DFT results

Q: What does DFT-r2SCAN give for the (111) surface plane of rocksalt DySe (a half layer of Se termination above Dy)?
A: The displacement of surface selenium atoms away from the middle of the slab is -0.05 angstrom.

Task: estimate the DFT-r2SCAN result for the (100) surface plane of Ru₂VGa [Fm-3m, #225] (a half layer of Ru termination above VGa).
Answer: displacement of surface ruthenium atoms away from the middle of the slab -0.25 angstrom

Task: estimate the r2SCAN+rVV10 result for the (131) surface of Ba5LaS6 [C2/m] (ending in S over Ba5LaS4).
Answer: displacement of surface sulfur atoms away from the middle of the slab -0.13 angstrom

Task: estimate the r2SCAN+rVV10 result for the (001) surface plane of AgHg₂GaSe₄ [I-42m, #121] (a half layer of Hg termination above 2 Se).
Answer: displacement of surface mercury atoms away from the middle of the slab -1.30 angstrom

Task: estimate the DFT-r2SCAN result for the (100) surface plane of CuAl [C2/m, #12] (Cu termination above Al).
Answer: displacement of surface copper atoms away from the middle of the slab -0.03 angstrom

Task: estimate the DFT-r2SCAN result for the (10-11) surface of FeNb4S8 [P63/mmc] (ending in half a plane of Fe over 2 S, 2 S and 4 Nb).
Answer: displacement of surface iron atoms away from the middle of the slab -1.06 angstrom

Task: estimate the r2SCAN+rVV10 result for the (10-10) surface plane of La₂PdSb₂ [P6₃mc, #186] (Sb (out of La₂Sb) termination above 2 La (out of La₂Sb) and Pd₂Sb₂).
Answer: displacement of surface antimony atoms away from the middle of the slab -0.08 angstrom

Task: estimate the DFT-r2SCAN result for the (100) surface plane of CaW₂O₆ [Pmn2₁, #31] (a half layer of CaO₂ termination above 2 O).
Answer: displacement of surface oxygen atoms away from the middle of the slab -0.01 angstrom and displacement of surface calcium atoms away from the middle of the slab -0.17 angstrom

Task: estimate the r2SCAN+U+rVV10 result for the (110) surface plane of Rb₂WCl₆ [C2/m, #12] (RbCl₃ termination above W).
Answer: displacement of surface chlorine atoms away from the middle of the slab 0.03 angstrom and displacement of surface rubidium atoms away from the middle of the slab -0.18 angstrom

Task: estimate the DFT-r2SCAN result for the (100) surface plane of Ba₄Nb₁₄O₂₃ [Cmmm, #65] (Ba₂Nb₃O₈ termination above Nb₈O₇).
Answer: displacement of surface niobium atoms away from the middle of the slab 0.00 angstrom and displacement of surface barium atoms away from the middle of the slab -0.20 angstrom

Task: estimate the DFT-r2SCAN result for the (010) surface of Li2BeSiO4 [Pc] (ending in O over LiBe, O and O).
Answer: displacement of surface oxygen atoms away from the middle of the slab -0.07 angstrom

Task: estimate the DFT-r2SCAN result for the (001) surface plane of SrRh₂Ga₂ [Fddd, #70] (Rh termination above SrGa₂).
Answer: displacement of surface rhodium atoms away from the middle of the slab -0.16 angstrom

Task: estimate the DFT-r2SCAN result for the (10-11) surface plane of K₃Nb₃O₆(BO₃)₂ [P-62m, #189] (a half layer of NbO termination above K).
Answer: displacement of surface niobium atoms away from the middle of the slab -0.32 angstrom and displacement of surface oxygen atoms away from the middle of the slab 0.48 angstrom

Q: What does DFT-r2SCAN give for the (001) surface plane of BaHfN₂ [P4/nmm, #129] (Ba termination above N)?
A: The displacement of surface barium atoms away from the middle of the slab is 0.05 angstrom.

Q: What does DFT-r2SCAN give for the (110) surface of Pd2ZrSn [Fm-3m] (ending in Pd2ZrSn over Pd2ZrSn)?
A: The displacement of surface palladium atoms away from the middle of the slab is -0.15 angstrom, the displacement of surface zirconium atoms away from the middle of the slab is -0.02 angstrom and the displacement of surface tin atoms away from the middle of the slab is 0.06 angstrom.

Task: estimate the r2SCAN+U result for the (110) surface plane of Sr₂CoSi₂O₇ [P-42₁m, #113] (a half layer of Co termination above 2 O).
Answer: displacement of surface cobalt atoms away from the middle of the slab -0.63 angstrom

Q: What does r2SCAN+rVV10 give for the (210) surface plane of K₃SbSe₃ [P2₁3, #198] (Sb termination above K and Se)?
A: The displacement of surface antimony atoms away from the middle of the slab is 0.36 angstrom.

Q: What does DFT-r2SCAN give for the (114) surface plane of Ba₃Au₄Ga₄ [Immm, #71] (Au termination above Au and BaGa)?
A: The displacement of surface gold atoms away from the middle of the slab is -0.44 angstrom.

Q: What does DFT-r2SCAN give for the (001) surface plane of BaCu₈P₄ [I4/m, #87] (BaCu₈P₄ termination above BaCu₈P₄)?
A: The displacement of surface phosphorus atoms away from the middle of the slab is 0.12 angstrom and the displacement of surface barium atoms away from the middle of the slab is -0.02 angstrom.

Task: estimate the DFT-r2SCAN result for the (111) surface plane of CsCl-type MgPd [Pm-3m, #221] (a half layer of Pd termination above Mg).
Answer: displacement of surface palladium atoms away from the middle of the slab -0.35 angstrom

Task: estimate the r2SCAN+rVV10 result for the (0001) surface plane of Bi₂GeSe₄ [R-3m, #166] (Se termination above Bi).
Answer: displacement of surface selenium atoms away from the middle of the slab 0.00 angstrom

Task: estimate the DFT-r2SCAN result for the (0001) surface plane of CoSn-type RhPb (a half layer of Pb termination above Rh₃Pb).
Answer: displacement of surface lead atoms away from the middle of the slab -0.05 angstrom

Q: What does DFT-r2SCAN give for the (100) surface plane of CaIrIn₄ [Pmma, #51] (a half layer of In termination above In and CaIrIn)?
A: The displacement of surface indium atoms away from the middle of the slab is 0.17 angstrom.

Task: estimate the r2SCAN+rVV10 result for the (101) surface plane of anti-K2NiF4-type K₄OBr₂ (a half layer of K termination above Br).
Answer: displacement of surface potassium atoms away from the middle of the slab -0.01 angstrom